Crystal & Space group & System & Theory & Remark & Result \\
\hline
TlBr (thallium monobromide) & P6$_3$/mmc, no. 194 & (11$\bar{2}$0)-oriented surface, thickness t = 11.2 Å & WC & - & valence band maximum below the vacuum level 5.20 eV \\
ZrIrAs & P-62m & - & PBEsol & - & softest optical mode frequency at q = 0 (negative if unstable) 55.93 cm-1 \\
Ru3IrS8 & R-3 & - & r2SCAN & - & density of states N(E) averaged over approximately E$_F$ ± 0.4 eV 0.345 states/eV per atom; alloy formation enthalpy from the Pa$\bar{3}$ parent compounds IrS$_2$ and RuS$_2$ 1.351 meV per atom \\
Ti4Fe5Al & P4/mmm & neutral Fe vacancy (next to 6 Fe and 8 Ti), 40-atom cell & HSE06 & - & density of states N(E) averaged over approximately E$_F$ ± 0.4 eV 0.280 states/eV per atom \\
ClH$_2$La & R$\bar{3}$m, no. 166 & nanosheet, 2 layers thick & rVV10 & - & m$_e$* 2.03 m₀ \\
Hf$_2$Ta$_3$ & - & (001)-oriented film, approx. thickness: 9 Å, orientation: {433} (parent cubic basis), substitution: Sc for outermost Hf & HSE06 & - & E$_{vac}$ − E$_F$ 3.26 eV \\
AsHgP & R3m, no. 160 & - & r2SCAN & - & V/N 26.1 A^3/atom \\
HfTiGe & P-62m & - & r2SCAN & - & cell parameter a 7.047 Å; c lattice constant 3.696 Å; density 9.371 g/cm3; mean distance to the closest neighbouring atom 2.675 Å; minimum atomic pair distance r$_{min}$ 2.551 Å \\
SiO2 & Cmc21 & F substituting for O (site 2 of 5), 1 in 16 & PBEsol & doubtful: the cell isn't fully relaxed & net μ$_{spin}$ per cell 1 Bohr magnetons; maximum local spin moment 0.079 Bohr magnetons \\
Au$_2$BaS$_4$Sn & I222, no. 23 & (010)-oriented surface, thickness t = 7.7 Å & HISS & - & valence band maximum below the vacuum level 7.09 eV \\
Cd$_4$S$_7$Zn$_3$ & Imm2, no. 44 & $\mathrm{Sb_{S}}$ defect (site 4 of 7), substituted fraction x = 1/14 & r²SCAN+D3(BJ)+SOC & doubtful: it includes the strain energy of another functional's geometry & substitution energy 3.08 eV \\
WMo8 & I4/mmm & neutral Mo vacancy (next to 6 Mo and 2 W), 27-atom cell, W-rich & PET-MAD-S 1.6 (machine-learned potential) & - & defect formation enthalpy ΔH$_f$ 2.81 eV \\
Au$_2$CoCuSn$_4$ & P3m1, no. 156 & neutral $\mathrm{V_{Au}}$ defect (next to 1 Au, 1 Cu and 6 Sn), supercell size: 32 atoms & rMS-RPBEl & - & density of states N(E) averaged over approximately E$_F$ ± 0.4 eV 0.502 states/eV per atom \\
MoCo3Ni4 & I4/mmm & - & LDA & - & density of states N(E) averaged over approximately E$_F$ ± 0.2 eV 1.250 states/eV per atom; spin polarisation in the vicinity of the Fermi level -36.42 %; maximum local spin moment 1.638 Bohr magnetons \\
GeHgSr$_2$ & Fm$\bar{3}$m, no. 225 & (110)-oriented surface, thickness t = 13.6 Å & HSEsol+SOC & doubtful & E$_{vac}$ − E$_F$ 3.04 eV \\
AlGaInP$_3$ & Cm, no. 8 & - & PBEsol & - & V/N 22.1 A^3/atom \\
As$_4$Ti$_4$Zr$_3$ & Immm, no. 71 & neutral $\mathrm{Zr_{i}}$ defect, supercell size: 33 atoms & PBEsol & - & density of states N(E) averaged over approximately E$_F$ ± 0.4 eV 0.608 states/eV per atom \\
Mg2Hg4Se3Te3 & P1 & - & HSE06 & - & calculated maximum gap around the Fermi energy 0.473 eV; calculated electronic gap between occupied and empty levels 0.473 eV \\
Al$_5$Co$_6$Ti & Cmmm, no. 65 & neutral $\mathrm{V_{Co}}$ defect (next to 6 Al and 2 Ti), 36-atom cell, chemical potentials of the pure elements & r²SCAN+rVV10 & doubtful: it includes the strain energy of another functional's geometry & defect formation enthalpy ΔH$_f$ 1.03 eV \\
AlTa$_3$ & Cmcm, no. 63 & (010)-oriented surface, thickness t = 14.2 Å & r2SCAN & - & specific surface energy 2.74 J/m^2 \\
GeS (germanium(II) sulfide) & R3m, no. 160 & (11$\bar{2}$0)-oriented surface, thickness t = 7.5 Å & PBEsol & - & mean distance to the closest neighbouring atom 2.430 Å; vertical distance between the film's topmost and bottommost nuclei 5.642 Å; minimum atomic pair distance r$_{min}$ 2.398 Å \\
Rh2NiAl3 & P4/mmm & neutral Ni vacancy, 24-atom cell, from the pure elements & r2SCAN & - & defect formation enthalpy ΔH$_f$ 1.16 eV \\
NbO$_5$V & Pnma, no. 62 & $\mathrm{Mg_{V}}$ defect, substituted fraction x = 1/4 & r²SCAN+rVV10 & - & substitution energy 7.55 eV \\
Pb$_4$SSe$_4$Sn & R3m, no. 160 & $\mathrm{As_{S}}$ defect, substituted fraction x = 1/4 & SOGGA & doubtful: it includes the strain energy of another functional's geometry & substitution energy 1.17 eV \\
ordered HfNbSe$_{0.5}$S$_{1.5}$Te$_2$ & P1, no. 1 & - & HSE06+D3(BJ) & doubtful: it includes the strain energy of another functional's geometry & formation energy -1.03 eV per atom \\
Ni2InSn2 & Pmmn & (100) surface, 6.6 Å film & r2SCAN & - & density of states N(E) averaged over approximately E$_F$ ± 0.2 eV 0.483 states/eV per atom \\
BiGeTe$_3$ & P$\bar{3}$1m, no. 162 & nanosheet, 2 layers thick & rVV10 & - & electron affinity 4.73 eV \\
rock-salt scandium monosulphide & - & $\mathrm{Re_{Sc}}$ defect, substituted fraction x = 1/16 & mBEEF & - & density of states N(E) averaged over approximately E$_F$ ± 0.4 eV 0.496 states/eV per atom \\
monoclinic tungsten diphosphide & - & $\mathrm{Ta_{W}}$ defect, substituted fraction x = 1/12 & PBEsol & - & density of states N(E) averaged over approximately E$_F$ ± 0.4 eV 0.323 states/eV per atom \\
Au$_2$SnSrZn & I$\bar{4}$m2, no. 119 & $\mathrm{Co_{Zn}}$ defect, substituted fraction x = 1/5 & vdW-DF2 & doubtful: it includes the strain energy of another functional's geometry & substitution energy 0.74 eV \\
ordered Sc$_{0.2}$In$_{0.6}$Al$_{0.2}$N & Imm2, no. 44 & (100)-oriented surface, thickness t = 5.1 Å & PBEsol & doubtful: the cell's symmetry or starting geometry may have kept it from a lower structure & E$_{vac}$ − E$_F$ 4.47 eV \\
Cu$_3$Pd$_2$Y$_2$ & C2/m, no. 12 & - & PBEsol & - & V/N 17.1 A^3/atom \\